gaseous Rh(hfac)(CO), hfac: hexafluoroacetylacetonate by PBE0-D3(BJ)//ωB97X-D3(BJ) → E(triplet) − E(singlet) 24.9 kJ/mol
gaseous Rh(SiCl3)Cl2 by r²SCAN-D4//ωB97X-D3(BJ) (remark: a ground state's spin is unsure) → E(triplet) − E(singlet) -6.6 kJ/mol
gaseous Mo(NH2)4 by r²SCAN-D4//PBE0-D3(BJ) → singlet–triplet splitting, ET − ES 12.7 kJ/mol
gaseous HfH2 by PBE0-D3(BJ) → singlet–triplet splitting, ET − ES 13.6 kJ/mol
gaseous PdI2 by ωB97M-V//PBE0-D3(BJ) → singlet–triplet splitting, ET − ES 51.6 kJ/mol
gaseous RuO(chd)(CO)2, chd: 1,3-cyclohexadiene by PW6B95-D3(BJ)//ωB97X-D3(BJ) (remark: a species has a lower, rearranged form) → E(triplet) − E(singlet) 36.1 kJ/mol
gaseous Ni(tfac)2, tfac: trifluoroacetylacetonato by r²SCAN-D4//PBE0-D3(BJ) (remark: a ground state's spin is unsure) → singlet–triplet splitting, ET − ES 19.6 kJ/mol
gaseous Cr(PF3)5 by PBE0-D3(BJ) → singlet–triplet splitting, ET − ES 31.3 kJ/mol
gaseous HfCl2 by ωB97M-V//PBE0-D3(BJ) (remark: spin-contaminated) → singlet–triplet splitting, ET − ES 50.7 kJ/mol
gaseous Rh(CH3O)Cl2 by PW6B95-D3(BJ)//ωB97X-D3(BJ) → E(triplet) − E(singlet) 6.2 kJ/mol
gaseous Mo(N(CH3)2)3(CH3O) by r²SCAN-D4//ωB97X-D3(BJ) → E(triplet) − E(singlet) 19.4 kJ/mol
gaseous MoCp(CO)(NO) by PBE0-D3(BJ)//ωB97X-V → E(triplet) − E(singlet) 17.0 kJ/mol
gaseous [V(nPr)4]2 by ωB97M-V//PBE0-D3(BJ) (remark: spin-contaminated; a ground state's spin is unsure) → singlet–triplet splitting, ET − ES 0.0 kJ/mol
gaseous IrH(NH2)Cl3 by PBE0-D3(BJ)//ωB97X-D3(BJ) (remark: a ground state's spin is unsure; strong spin-orbit coupling is left out) → E(triplet) − E(singlet) -14.3 kJ/mol
gaseous CoH(NH2)(CO)2(NO) by ωB97M-V//ωB97X-D3(BJ) (remark: spin-contaminated; a species has a lower, rearranged form) → E(triplet) − E(singlet) 29.2 kJ/mol
gaseous Ni(SiHCl2)Cp by PW6B95-D3(BJ)//ωB97X-D3(BJ) (remark: a ground state's spin is unsure) → E(triplet) − E(singlet) 7.8 kJ/mol
gaseous WO2 by r²SCAN-D4//PBE0-D3(BJ) → singlet–triplet splitting, ET − ES 12.0 kJ/mol
gaseous NiH(CH2CHCH2) by PBE0-D3(BJ)//ωB97X-D3(BJ) → E(triplet) − E(singlet) 21.4 kJ/mol
gaseous Ta(NMe2)3 by PBE0-D3(BJ) → singlet–triplet splitting, ET − ES 15.4 kJ/mol
gaseous CoCp(CO)(NCMe), NCMe: acetonitrile by ωB97M(2)//PBE0-D3(BJ) (remark: a ground state's spin is unsure) → singlet–triplet splitting, ET − ES 150.3 kJ/mol
gaseous RuO(dmbd)(CO)2, dmbd: 2,3-dimethylbutadiene by r²SCAN-D4//ωB97X-D3(BJ) → E(triplet) − E(singlet) 22.6 kJ/mol
gaseous MoHCp(CO)2 by PW6B95-D3(BJ)//ωB97X-D3(BJ) → E(triplet) − E(singlet) 25.3 kJ/mol
gaseous Rh(C2H5)Cl2 by PBE0-D3(BJ)//ωB97X-D3(BJ) (remark: a ground state's spin is unsure) → E(triplet) − E(singlet) 0.8 kJ/mol
gaseous CoH(OH)(CO)2(NO) by ωB97M-V//ωB97X-D3(BJ) (remark: spin-contaminated) → E(triplet) − E(singlet) 26.4 kJ/mol
gaseous IrH(acac)Cl, acac: acetylacetonate by PBE0-D3(BJ)//ωB97X-D3(BJ) → E(triplet) − E(singlet) 23.9 kJ/mol
gaseous CI2 by ωB97M-V//PBE0-D3(BJ) → singlet–triplet splitting, ET − ES 34.6 kJ/mol
gaseous NiMe2(tmeda), tmeda: tetramethylethylenediamine by ωB97M-V//PBE0-D3(BJ) → singlet–triplet splitting, ET − ES 32.5 kJ/mol
gaseous [V(NEtMe)4]2 by PBE0-D3(BJ) (remark: a ground state's spin is unsure) → singlet–triplet splitting, ET − ES 0.3 kJ/mol
gaseous RhCl3 by ωB97M-V//PBE0-D3(BJ) (remark: a ground state's spin is unsure) → singlet–triplet splitting, ET − ES 3.2 kJ/mol, energy of the quintet relative to the singlet 36.2 kJ/mol
gaseous [VCl4]2 by r²SCAN-D4//PBE0-D3(BJ) (remark: a ground state's spin is unsure) → singlet–triplet splitting, ET − ES -0.1 kJ/mol
gaseous Mo(N(CH3)2)3(OSiH3) by PW6B95-D3(BJ)//ωB97X-D3(BJ) → E(triplet) − E(singlet) 28.5 kJ/mol
gaseous RhH(acac)(NH2), acac: acetylacetonate by r²SCAN-D4//ωB97X-D3(BJ) → E(triplet) − E(singlet) 22.0 kJ/mol